Computed values

r2SCAN+rVV10//rev-vdW-DF2 predicts that CH$_{3}$NCH* dissociation into CH$_{3}$N* and CH* on the Si/Ti-terminated Ti$_{5}$Si$_{3}$(0001) surface (remark: not checked against measurements; run without spin, with rev-vdW-DF2's change with spin added; the program warned about an electronic state) has a reaction energy (each species adsorbed separately) of -1.23 eV.

HSE predicts that a Re dopant on a Hf site in HfZrO$_{4}$ in Cmmm, #65 (Δμ$_{i}$ = 0 for all elements, relative to the elemental phases) (remark: a hybrid suits this metal reservoir poorly; not checked against measurements) has a formation energy with Fermi level in mid gap of 6.99 eV, a most stable charge with Fermi level in mid gap of 0.00 e, a formation energy with Fermi level at valence band top (charge +3) of 0.63 eV, a formation energy with Fermi level at valence band top (charge +2) of 2.28 eV, a formation energy with Fermi level at valence band top (charge +1) of 4.47 eV and a formation energy with Fermi level at valence band top (charge 0) of 6.99 eV.

rev-vdW-DF2 predicts that the band of the twist of CH2 bonded to C and N (mixed with the wag of CH2 bonded to C and N; the higher in wavenumber of 2 such; one mode per cell) at the reacting site before the step O-H* + (O)2Hf(NEtMe)2* → (O)3Hf(NEtMe)* + HNEtMe (earlier: Hf(NEtMe)4 binds at O-H and loses NEtMe as HNEtMe, then the grafted group loses NEtMe as HNEtMe to another O-H) on a-SiO$_{2}$ with 4.1 surface OH sites per nm² (1.5 nm² surface cell) (remark: such values missed their lab check in r2SCAN+rVV10; one small patch, and a learned potential made the glass) has a harmonic wavenumber of 1294 cm-1.

DD-RSH-CAM gives K on Al's site in In3AlAs4 in P-43m (an ordered alloy) (remark: spin-orbit coupling matters here, and is left out) a transition level above valence band (+1/0) of 0.17 eV and a transition level below conduction band (+1/0) of 0.98 eV.

rev-vdW-DF2//r2SCAN+rVV10 gives the etch step (*Ge)2GeH2 → the surface without it + GeH2(g) (GeH2 leaving; once the site has reacted with 1 H2) on Si$_{0.5}$Ge$_{0.5}$(100)(2×1) with two H per dimer (one on each atom) (cell area 1.22 nm²) (remark: r2SCAN+rVV10 missed its lab check on barriers; no saddle was found; one random arrangement of the alloy) an activation barrier of 3.45 eV.

RPBE//rev-vdW-DF2 gives the reaction cyclo[C(CH)CHCHCHCH]* + O* → cyclo[C(C)CHCHCHCH]* + OH* on Rh(100) an activation barrier from the separately adsorbed reactants of 1.06 eV.

rev-vdW-DF2 gives an ordered monolayer of the alkyne C6H10 (R-C≡CH → RCC* + ½ H2, R = butyl) on bare Pt(111) (4.28 molecules per nm², 2 per cell) (remark: this kind of calculation missed its lab check; such changes were mostly too negative; includes a rearrangement of the surface) a change in work function on coating of -2.21 eV.

r²SCAN predicts that an O atom (bonded to 2 Ga; to 3 Ga without the defect; 2.95 Å from the defect) at an O vacancy holding two H (charge +2; as one H on metal and a hydroxyl; the missing O was bonded to 3 Ga; nearest metals Ga at 1.7 Å, Ga at 2.1 Å, Ga at 2.9 Å, Ga at 3.3 Å and Ga at 3.4 Å) in amorphous Ga2O3 (remark: not checked against measurements; a learned potential made the glass; without the cell's charged background, about 0.2 eV higher per unit of positive charge; with the core hole its sign may differ) has an initial-state O 1s binding-energy shift (relative to its element's mean in the defect-free film) of -0.85 eV and an initial-state O 1s binding-energy shift (relative to the same atom without the defect) of -0.71 eV.

PBEsol + non-self-consistent spin-orbit coupling on rescaled r2SCAN geometries predicts that a freestanding nanowire (growth direction [2$\bar{1}$$\bar{1}$0], diameter 0.58 nm) of Pt$_{2}$Al$_{3}$ in P$\bar{3}$m1, #164 (modeled as a periodic Al$_{4}$Pt$_{3}$ cell of 7 atoms) (remark: functionals differ widely on its moments) has a density of states at the Fermi level of 0.741 states/(eV atom).

ωB97M-V/SMD//B3LYP-D4 predicts that aqueous-phase scission of the titanium–oxygen bond in Ti(OH)$_{2}$F-OTi(OH)$_{3}$ (a molecular model for TiO$_{2}$) by HF (plus 3 explicit H2O, etchant conc. 1 M, route beginning with attachment of the incoming group to the metal) (remark: this method missed its lab check; includes the metal's uptake of water; the metal may hold too few waters; forms with a further bridge, which can be much lower, were left out) has a Gibbs energy of the reactant complex relative to the separated reactants (25 °C) of -16.9 kJ/mol, a Gibbs energy of the first transition state relative to the separated reactants (Ti-F forms, 25 °C) of 0.5 kJ/mol, a Gibbs energy of the intermediate relative to the separated reactants (with the bond whole and a new group other than water on the metal, 25 °C) of -53.0 kJ/mol, a Gibbs energy of the second transition state relative to the separated reactants (Ti-O breaks, 25 °C) of -4.1 kJ/mol and a Gibbs energy of the product complex relative to the separated reactants (25 °C) of -25.5 kJ/mol.

RPBE gives a pair made of a substitutional Al dopant and an interstitial Li atom in Ge-I (at the measured lattice, charge 0, C3v symmetry, local vibrational mode: the 2nd highest of 4, 2-fold degenerate) a harmonic wavenumber (64-site cell, one k-point) of 365 cm-1.

ωB97M-V/C-PCM//B3LYP-D4 predicts that Si–N bond cleavage in Si(NHSiH$_{3}$)$_{2}$(NH$_{2}$)-NHSiH$_{3}$ (a silicon nitride cluster model) by HF$_{2}$⁻ with NH$_{4}$⁺ in aqueous solution (associative route in 1 M pre-associated etchant with 3 extra explicit solvent waters) (remark: this method missed its lab check) has a Gibbs energy of the third intermediate relative to the separated reactants (adduct, 25 °C) of 4.6 kJ/mol, a Gibbs energy of the fourth transition state relative to the separated reactants (Si-N breaks, 25 °C) of 11.5 kJ/mol and a Gibbs energy of the product complex relative to the separated reactants (25 °C) of -44.4 kJ/mol.

rev-vdW-DF2 predicts that the band of the antisymmetric N-H stretch of NH2 bonded to Si (3 modes per cell) at the reacting site before the step N-H* + SiMe3(NMe2) → N-SiMe3* + HNMe2 on Si(100)-(2×1), with one NH2 and one H on each dimer, and every NH2 on the same side of the row (1.2 nm² cell) (remark: not checked against measurements) has an infrared intensity (per cell, field normal to the surface) of 2.6 km/mol.

HSE06 on r2SCAN geometries predicts that BAs (F-43m) with Si on 3.12% of the B sites (1.1×10²¹ cm⁻³) (periodic array of neutral dopants, at the undoped r2SCAN lattice, no spin-orbit coupling) (remark: not checked against measurements) has a band velocity relative to the undoped band's (corrected for the array's band folding, at the Fermi surface) of 0.99, a spectral weight kept by the unfolded band (at the Fermi surface) of 94 %, a share of the band on Si (at the Fermi surface) of 5.1 % and a share of the band on the replaced atom before doping (at the Fermi surface) of 1.4 %.

HSE gives interstitial C near the interface of nitrided SiO2 on the polar faces of 4H-SiC (0.6 Å into the amorphous SiO2 from interface 2, the C face, (000-1), of 4H-SiC against nitrided SiO2, bonded to 1 C + 3 Si at charge +2, bonded to 1 C + 2 Si at charge -4) (remark: one site in one model; its depth differs with its charge; this method missed its lab check) an isotropic C-13 hyperfine coupling of the atom with the most spin (charge state +1) of 395.2 MHz.

r²SCAN gives an O atom (neighbours Ga at 1.79 Å (which has 4 O), In at 2.09 Å (5 O), In at 2.14 Å (4 O); 2.48 Å from the defect) at interstitial H (charge -1; as H on metal; nearest metals In at 1.9 Å, In at 2.1 Å, Ga at 2.8 Å, In at 3.0 Å and Ga at 3.0 Å) in amorphous In-Ga-Zn-O (In:Ga:Zn = 1:4:1) (remark: not checked against measurements; a learned potential made the glass; usually not the lowest form at this charge; without the cell's charged background, about 0.2 eV higher per unit of positive charge; with the core hole its sign may differ) an initial-state O 1s binding-energy shift (relative to its element's mean in the defect-free film) of -0.61 eV and an initial-state O 1s binding-energy shift (relative to the same atom without the defect) of -0.81 eV.

r²SCAN predicts that an O atom (neighbours Ga at 1.91 Å (which has 4 O), Zn at 2.03 Å (4 O), Ga at 2.13 Å (5 O), Ga at 2.21 Å (5 O); 3.1 Å from the defect) at an O vacancy (charge +2; the missing O was bonded to 2 Ga and 1 Zn; nearest metals Zn at 2.2 Å, Ga at 2.4 Å, Ga at 2.9 Å, Zn at 3.3 Å and Ga at 3.3 Å) in a-Ga-Zn-O (cation ratio Ga:Zn = 5:1) (remark: not checked against measurements; a learned potential made the glass; includes a lasting rearrangement of the glass; without the cell's charged background, about 0.2 eV higher per unit of positive charge; with the core hole its sign may differ) has an initial-state O 1s binding-energy shift (relative to its element's mean in the defect-free film) of 0.23 eV and an initial-state O 1s binding-energy shift (relative to the same atom without the defect) of 0.62 eV.

binary-encounter-Bethe (BEB) theory on G0W0 levels//ωB97X-D3(BJ) predicts that gaseous SO2 (name: sulfur dioxide) (remark: not checked against measurements) has a total electron-impact ionization cross section at 15 eV of 0.272 Å², a total electron-impact ionization cross section at 20 eV of 1.22 Å², a total electron-impact ionization cross section at 30 eV of 3.03 Å², a total electron-impact ionization cross section at 50 eV of 4.82 Å², a total electron-impact ionization cross section at 70 eV of 5.44 Å² and a total electron-impact ionization cross section at 100 eV of 5.59 Å².

TASK gives extra H atom at an interstitial site near the amorphous HfO$_{2}$/amorphous Al$_{2}$O$_{3}$ interface (site in a-Al$_{2}$O$_{3}$ at 1.9 Å from interface no. 1, bound to 1 O in the +1 state and to 2 Al in the -1 state) (remark: one site in one model; the H stays a proton, with its electrons on the stack's own atoms; not converged with the cell's size; the same calculation in HSE06 missed its lab check) an effective correlation energy U (charge 0) of -3.93 eV.

LAK on r2SCAN geometries gives an O atom (bonded to 3 In and 1 Zn; 3.43 Å from the defect) at an O vacancy holding two H (charge 0; as two H on metals; the missing O was bonded to 1 In, 1 Ga and 1 Zn; nearest metals Ga at 1.7 Å, Zn at 2.0 Å, In at 2.6 Å, Zn at 3.0 Å and In at 3.6 Å) in low-density amorphous structure of InGaZnO$_{4}$ at 5.24 grams per cubic centimetre (remark: such values missed their lab check; a learned potential made the glass; includes a lasting rearrangement of the glass) a quadrupole coupling C_Q of ¹⁷O of 3.06 MHz.

DD-r2SCAN gives a Ga dopant on a Zr site in monoclinic ZrO$_{2}$ in P2$_{1}$/c, #14 (M$_{tot}$ = 2 μ_B at q = +1, M$_{tot}$ = 1 μ_B at q = 0, metastable state at q = 0) (remark: the same atoms are lower as another defect; from an extrapolated curve; such barriers missed their lab check, and real ones can be far lower) a Marcus capture barrier (electron capture at charge +1) of 2.22 eV.

B3LYP-D4/C-PCM gives the acid-hydrolysis transition state for the Zn-S bond of Zn(OH)(H$_{2}$O)$_{2}$-SH (ZnS cluster) with H$_{3}$O⁺ in water (3 further explicit waters, etchant at 1 mol/L, hydrolysis; at this point: Zn-S breaks) a Zn-S distance (bond to the leaving group) of 3.329 Å and a magnitude of the imaginary frequency of 70 cm-1.

r2SCAN ΔSCF on r2SCAN+rVV10 geometries predicts that an F atom (in CHF; bonded to C) of reacted CHF3 (split into CHF (on N) and 2 × F (on Si)) on bare β-Si$_{3}$N$_{4}$ (0001) surface (adsorbed at an areal density of 0.67/nm²) (remark: not checked against measurements; the surface is metastable, as it has a lower form; other products may be lower; less sure, as electrons probably drifted into a level that the hole pulls down) has a core-level F 1s binding-energy shift (relative to F bonded to C in gaseous CHF3) of -0.71 eV and a final-state (screening) part of the F 1s shift (relative to F bonded to C in gaseous CHF3) of -2.22 eV.

r2SCAN ΔSCF on r2SCAN+rVV10 geometries gives a C atom (bonded to 3 H and N; one of 4 alike) of intact adsorbed Hf(NEtMe)4 on Mo(110) surface with a 1/2 ML (2×1) oxygen overlayer in threefold sites (adsorbed at an areal density of 0.55/nm²) (remark: not checked against measurements; at best metastable, as a reacted form is lower) a core-level C 1s binding-energy shift (relative to C bonded to 3 H and N in gaseous Hf(NEtMe)4, a mean over 4 such atoms, after adding the adsorbate-free surface's work function) of -0.73 eV, an initial-state part of the C 1s shift (relative to C bonded to 3 H and N in gaseous Hf(NEtMe)4, a mean over 4 such atoms, after adding the adsorbate-free surface's work function) of 1.21 eV and a final-state (screening) part of the C 1s shift (relative to C bonded to 3 H and N in gaseous Hf(NEtMe)4, a mean over 4 such atoms, after adding the adsorbate-free surface's work function) of -1.94 eV.